Computed values

1. trigonal Mg3CdZn2O6 (magnesium cadmium zinc oxide) (P3m1), at 7.5 GPa: PBE+D3(BJ) calculated Eg^dir 1.744 eV